First-principles data

With DFT-r2SCAN, we obtain for the (021) monoclinic Ge2Na3P3Sn surface (space group Cm, #8) (remark: may be polar) a surface energy of 0.6 J/m².
With DFT-r2SCAN, we obtain for the (11-20) surface of CaPbAlNbO6 (space group R3) a surface energy of 1.1 J/m².